Computed values

- a-Ga-Zn-O (cation ratio Ga:Zn = 1:1), Ga atom (bonded to 4 O; 3.14 Å from the defect) at interstitial H (charge -1; as H on metal; nearest metals Zn at 1.7 Å, Zn at 1.8 Å, Ga at 3.0 Å, Ga at 3.1 Å and Ga at 3.1 Å): r2SCAN meta-GGA (remark: not checked against measurements; a learned potential made the glass; usually not the lowest form at this charge; without the cell's charged background, about 0.2 eV higher per unit of positive charge; with the core hole its sign may differ) initial-state Ga 1s core-level shift (CLS) from the mean Ga binding energy in the defect-free film 0.14 eV, ΔEB(Ga 1s, initial state) with respect to the same site in the defect-free cell -0.08 eV
- amorphous In-Ga oxide (In:Ga = 1:5), Ga atom (bonded to 4 O; 3.75 Å from the defect) at an O vacancy (charge 0; the missing O was bonded to 3 Ga; nearest metals Ga at 1.5 Å, Ga at 2.0 Å, Ga at 2.1 Å, In at 3.5 Å and Ga at 3.7 Å): r2SCAN meta-GGA (remark: not checked against measurements; a learned potential made the glass; with the core hole its sign may differ) initial-state Ga 1s core-level shift (CLS) from the mean Ga binding energy in the defect-free film 0.73 eV, ΔEB(Ga 1s, initial state) with respect to the same site in the defect-free cell -0.12 eV
- amorphous Ga-Zn oxide (Ga:Zn = 5:1), Ga atom (bonded to 5 O; 3.59 Å from the defect) at an O vacancy (charge 0; the missing O was bonded to 3 Ga; nearest metals Ga at 1.6 Å, Ga at 1.7 Å, Ga at 2.1 Å, Zn at 2.8 Å and Ga at 3.0 Å): r2SCAN meta-GGA (remark: not checked against measurements; a learned potential made the glass; with the core hole its sign may differ) initial-state Ga 1s core-level shift (CLS) from the mean Ga binding energy in the defect-free film -0.12 eV, ΔEB(Ga 1s, initial state) with respect to the same site in the defect-free cell -0.07 eV
- a-In-Ga-O (cation ratio In:Ga = 1:1), Ga atom (bonded to 4 O; 2.91 Å from the defect) at an O vacancy with one H 2.1 Å away (charge -1; as H on metal; the missing O was bonded to 2 In and 1 Ga; the metals nearest to the vacant site are Ga at 1.6 Å, In at 2.0 Å, In at 2.2 Å, In at 3.7 Å and Ga at 3.7 Å): r2SCAN meta-GGA (remark: not checked against measurements; a learned potential made the glass; it may ionize in a larger cell; metals trap two of the electrons, and in HSE06 such forms are almost never as stable as charge +1; without the cell's charged background, about 0.2 eV higher per unit of positive charge; with the core hole its sign may differ) initial-state Ga 1s core-level shift (CLS) from the mean Ga binding energy in the defect-free film 0.27 eV, ΔEB(Ga 1s, initial state) with respect to the same site in the defect-free cell 0.06 eV
- glassy Ga2O3, Ga atom (bonded to 5 O; to 4 O without the defect; 2.80 Å from the defect) at interstitial H (charge -1; as a hydroxyl; nearest metals Ga at 2.3 Å, Ga at 2.5 Å, Ga at 2.7 Å, Ga at 2.8 Å and Ga at 3.0 Å): r2SCAN meta-GGA (remark: not checked against measurements; a learned potential made the glass; metals trap two of the electrons; includes a lasting rearrangement of the glass; without the cell's charged background, about 0.2 eV higher per unit of positive charge; with the core hole its sign may differ) initial-state Ga 1s core-level shift (CLS) from the mean Ga binding energy in the defect-free film -0.01 eV, ΔEB(Ga 1s, initial state) with respect to the same site in the defect-free cell 0.13 eV
- glassy InGaZnO4, Ga atom (bonded to 5 O; 3.92 Å from the defect) at an O vacancy with one H 2.1 Å away (charge -1; as H on metal; the missing O was bonded to 1 Ga and 2 Zn; the metals nearest to the vacant site are Zn at 1.4 Å, Ga at 1.6 Å, Zn at 2.8 Å, Zn at 3.4 Å and Zn at 3.6 Å): r2SCAN meta-GGA (remark: not checked against measurements; a learned potential made the glass; metals trap two of the electrons, and in HSE06 such forms are almost never as stable as charge +1; without the cell's charged background, about 0.2 eV higher per unit of positive charge; with the core hole its sign may differ) initial-state Ga 1s core-level shift (CLS) from the mean Ga binding energy in the defect-free film 0.12 eV, ΔEB(Ga 1s, initial state) with respect to the same site in the defect-free cell 0.00 eV
- amorphous multicomponent oxide with In, Ga and Zn cations in a mole ratio of 2:3:1, Ga atom (bonded to 4 O; to 5 O without the defect; 3.30 Å from the defect) at interstitial H (charge -1; as a hydroxyl; nearest metals Ga at 2.3 Å, Zn at 2.5 Å, In at 2.6 Å, Ga at 3.1 Å and In at 3.1 Å): r2SCAN meta-GGA (remark: not checked against measurements; a learned potential made the glass; metals trap two of the electrons, and in HSE06 such forms are almost never as stable as charge +1; includes a lasting rearrangement of the glass; without the cell's charged background, about 0.2 eV higher per unit of positive charge; with the core hole its sign may differ) initial-state Ga 1s core-level shift (CLS) from the mean Ga binding energy in the defect-free film 0.17 eV, ΔEB(Ga 1s, initial state) with respect to the same site in the defect-free cell 0.06 eV